Simulation summary

crystal  system  method  remark  result
tetragonal (P42/nmc) ZrO2 with Y on 3.12% of the cation sites and Nb on 3.12% of the cation sites  stress-free, one quasi-random Zr30YNbO64 cell  r2SCAN meta-GGA  not checked against measurements  calculated Eg (counting any defect levels) 3.89 eV
TiO2 in the rutile structure  (110) thin film, -2% in-plane biaxial strain, Imma symmetry  DFT-LDA  not checked against measurements  calculated Eg 1.90 eV
Pca2₁ Hf0.5Zr0.5O2 with 12.5% Ga on cation sites, compensated by vacancies on 3.12% of O sites  (111) film, biaxial strain ε = +2%, one quasi-random cation arrangement in a Hf14Zr14Ga4O62 cell  r2SCAN meta-GGA  not checked against measurements; the polar phase is strongly distorted  calculated Eg (counting any defect levels) 4.15 eV
Pca2₁ HfO2 with 3.12% Mg on cation sites, compensated by vacancies on 1.56% of O sites  (111) film biaxially strained by +1%, one Hf31MgO63 SQS, P reversal in 32 f.u., lowest path found, path unconstrained  HSE06 on r2SCAN+rVV10 geometries  -  calculated Eg (at the transition state) 5.46 eV
monolayer SnS2 on a polar monolayer of α-In2Se3-type Ga2S3  1×1 on 1×1 cells, the polar layer strained to fit, the polar layer's dipole away from SnS2, which lies on its sixfold side  HSE06 on r2SCAN+rVV10 geometries  not checked against measurements  calculated Eg 2.41 eV
monoclinic (P21/c) Hf0.5Zr0.5O2 with Y on 3.12% of the cation sites, Gd on 3.12% of the cation sites and compensating vacancies on 1.56% of the O sites  stress-free, one quasi-random Hf15Zr15YGdO63 cell  r2SCAN+rVV10  not checked against measurements; 4f levels left out  calculated Eg (counting any defect levels) 4.16 eV
Y-substituted ZrO2 in the monoclinic P21/c structure (6.25% of cation sites, filled layer by layer in adjacent planes normal to the polar phase's c axis) with charge-balancing vacancies on 1.56% of the O sublattice  Zr30Y2O63 supercell, cell shape and volume relaxed to zero stress  HSE06 on r2SCAN+rVV10 geometries  not checked against measurements  calculated Eg (counting any defect levels) 5.14 eV
layered hexagonal (held flat) GaN with Zn on 16.7% of the cation sites and Si on 16.7% of the cation sites  stress-free, one quasi-random Ga32Zn8Si8N48 cell  GGA-PBEsol  the same calculation in HSE06 missed its lab check  calculated Eg (counting any defect levels) 1.11 eV
non-polar orthorhombic HfO2 (space group Pbcn) doped with 75 cat.% Zr  relaxed lattice parameters and positions (zero stress), one Zr24Hf8O64 SQS, no configurational averaging  GGA-PBEsol  -  calculated Eg (counting any defect levels) 4.53 eV
HfO2:Ti (Pca2₁, Ti on 6.25% of cation sites)  film constrained in plane to the (001) net of the polar phase, biaxially strained by -3%, own lowest-energy orientation, alloy modeled by one Hf30Ti2O64 SQS  HSE06 on r2SCAN+rVV10 geometries  not checked against measurements  calculated Eg (counting any defect levels) 4.69 eV
a 6-layer stack of WSe2 in AbA BcB AbA BcB AbA BcB stacking  sites lettered from the bottom, anions in capitals  rev-vdW-DF2 with spin-orbit coupling  not checked against measurements  calculated Eg 0.89 eV
wurtzite GaN co-doped with Ca (8.33% of cation sites) and Zr (8.33% of cation sites)  relaxed lattice parameters and positions (zero stress), one Ga40Ca4Zr4N48 SQS, no configurational averaging  HSE06 hybrid DFT  this method missed its lab check  calculated Eg (counting any defect levels) 2.93 eV
wurtzite AlN with Sc on 33.3% of the cation sites  (0001) film at +2% biaxial strain, one quasi-random Al32Sc16N48 cell  HSE06 on r2SCAN+rVV10 geometries  this method missed its lab check  calculated Eg (counting any defect levels) 4.03 eV
wurtzite ZnO with Na on 8.33% of the cation sites and In on 8.33% of the cation sites  stress-free, one quasi-random Zn40Na4In4O48 cell  HSE06 hybrid DFT  this method missed its lab check  calculated Eg (counting any defect levels) 2.06 eV
polar orthorhombic (Pca21) HfO2 with Sr on 3.12% of the cation sites and compensating vacancies on 1.56% of the O sites  (111) film at +2% biaxial strain, one quasi-random Hf31SrO63 cell  r2SCAN+rVV10  not checked against measurements  calculated Eg (counting any defect levels) 4.18 eV
rock-salt GaN co-doped with 12.5 at.% Mg and 12.5 at.% Si (cation basis)  relaxed lattice parameters and positions (zero stress), one Ga36Mg6Si6N48 SQS, no configurational averaging  HSE06 on r2SCAN+rVV10 geometries  this method missed its lab check  calculated Eg (counting any defect levels) 2.47 eV